Calculations on Ge_{P} (site 1 of 2) in AsGa₃PSb in P3m1, #156 (sublattice concentration 1/8) with r2SCAN+SOC yield a substitution energy of 0.85 eV.
Calculations on In_{Si} (site 7 of 10) in Ge₃Si₁₀Sn in R3m, #160 (sublattice concentration 1/30) with BEEF-vdW (remark: doubtful: it includes the strain energy of another functional's geometry) yield a substitution energy of 1.02 eV.
Calculations on C_{P} (site 4 of 5) in AsGaIn₅P₅ in P3m1, #156 (sublattice concentration 1/20) with LDA (remark: doubtful: it includes the strain energy of another functional's geometry) yield a substitution energy of 3.07 eV.
Calculations on S substituting for As in In3AlAs4 in I-42m (1 in 16) with SevenNet-l3i5 (machine-learned potential) yield a substitution energy of -0.41 eV.
With r2SCAN, we obtain for P_{O} (6-fold site) in Ba₂O₆RuSr in I4/m, #87 (sublattice concentration 1/24) (remark: not the ground state) a substitution energy of 5.35 eV.
Calculations on H_{O} in Ba₂O₆SeSr in Fm-3m, #225 (sublattice concentration 1/24) with HSE06 (remark: doubtful: it includes the strain energy of another functional's geometry) yield a substitution energy of 4.36 eV.
With PBEsol, we obtain for Co_{Si} in spinel magnesium orthosilicate (sublattice concentration 1/8) a substitution energy of 7.01 eV.
With HSE06, we obtain for Sn substituting for Sb in Y8Sb3Te4S in R-3m (1 in 6) (remark: doubtful: it includes the strain energy of another functional's geometry) a substitution energy of 0.84 eV.
With LDA, we obtain for Rb_{Sr} in CaO₃Sr₂ in P-3m1, #164 (sublattice concentration 1/8) (remark: doubtful: it includes the strain energy of another functional's geometry) a substitution energy of 4.96 eV.
With PET-MAD-S 1.6 (machine-learned potential), we obtain for As_{S} in braggite (PdPt₃S₄) (sublattice concentration 1/16) a substitution energy of 0.71 eV.
Calculations on S substituting for Br in Ba2HgO2Br2 in C2/m (1 in 8) with r2SCAN yield a substitution energy of 2.75 eV.
With r2SCAN, we obtain for Li_{Ge} (6-fold site) in ordered Sn₀.₄Ge₀.₆S₀.₂Te₀.₈ in Cm, #8 (sublattice concentration 1/9) a substitution energy of -1.80 eV.
With PET-OMat-S (machine-learned potential), we obtain for Ag substituting for Cu in Nb5Cu4Si4 in I4/m (1 in 12) a substitution energy of 0.93 eV.
With r2SCAN, we obtain for In_{Hg} in ordered Hg₀.₅Zn₀.₅Se in I-42d, #122 (sublattice concentration 1/10) a substitution energy of -0.25 eV.
With PBEsol, we obtain for Pb_{Ag} in AgCs₂NbS₄ in P-1, #2 (sublattice concentration 1/4) a substitution energy of 1.44 eV.
Calculations on Ta substituting for Zr (site 1 of 2) in Zr3Ir2NiZnAl2 in Cm (1 in 9) with PBEsol yield a substitution energy of 0.85 eV.
With r2SCAN+rVV10, we obtain for Ta_{Ti} in A15 IrTi₃ (sublattice concentration 1/24) a substitution energy of 0.06 eV.
With PET-MAD-S 1.6 (machine-learned potential), we obtain for Br substituting for Cl (next to 5 Ag and 1 Na) in NaAg2Cl3 in I4/mmm (1 in 15) a substitution energy of 0.26 eV.
With MS1, we obtain for Pb_{P} (site 4 of 5) in ordered NbAs₀.₁₂₅P₀.₈₇₅ in Amm2, #38 (sublattice concentration 1/14) (remark: doubtful: it includes the strain energy of another functional's geometry) a substitution energy of 4.10 eV.
Calculations on Cr_{Sn} in L12 Ni₃Sn in Pm-3m, #221 (sublattice concentration 1/8) with PBEsol yield a substitution energy of 1.22 eV.
Calculations on Te_{Se} (3-fold site) in Mo₃Se₄ in R-3, #148 (sublattice concentration 1/16) with HSE06 yield a substitution energy of 0.50 eV.
With HSE06, we obtain for Hg_{Ga} (9-fold site) in Ga₄LaPt₆ in P-6m2, #187 (sublattice concentration 1/12) a substitution energy of 2.62 eV.
Calculations on Rb_{Cs} in CsF₄Fe in Pbcm, #57 (sublattice concentration 1/4) with r2SCAN (remark: not the ground state; doubtful: it includes the strain energy of another functional's geometry) yield a substitution energy of 0.11 eV.
Calculations on Ag_{Ir} in Al₆IrSi₂ in P31m, #157 (sublattice concentration 1/6) with LDA (remark: doubtful: it includes the strain energy of another functional's geometry) yield a substitution energy of 2.90 eV.
Calculations on Au substituting for Pd (4-fold site) in Ca2MgPd3As4 in P-4m2 (1 in 12) with optB86b-vdW (remark: doubtful: it includes the strain energy of another functional's geometry) yield a substitution energy of 0.45 eV.
With PBEsol, we obtain for C_{Si} in β-molybdenum disilicide in P6₂22, #180 (sublattice concentration 1/18) a substitution energy of 3.89 eV.
With r2SCAN+D3(BJ)-ATM, we obtain for Sr_{Ba} in BaIrRhSn₂ in I-4m2, #119 (sublattice concentration 1/5) a substitution energy of 0.03 eV.
With PBEsol, we obtain for Sb_{As} in Al₃As₂CuSe₂ in P-4m2, #115 (sublattice concentration 1/8) a substitution energy of 0.96 eV.
Calculations on Pb_{Al} in AlCCe₃ in R-3m, #166 (sublattice concentration 1/7) with PET-OMat-S (machine-learned potential) yield a substitution energy of -0.80 eV.
Calculations on Si_{Al} (site 1 of 3) in Al₆Fe in Cmcm, #63 (sublattice concentration 1/24) with HSE06 yield a substitution energy of 0.42 eV.
Calculations on Rh_{Au} in B11 AuTi (sublattice concentration 1/16) with PET-OMAD-S (machine-learned potential) yield a substitution energy of -0.13 eV.
Calculations on Ge_{Cd} in wurtzite-stannite CdCu₂S₄Si (sublattice concentration 1/4) with r2SCAN-L (remark: doubtful: it includes the strain energy of another functional's geometry) yield a substitution energy of 1.61 eV.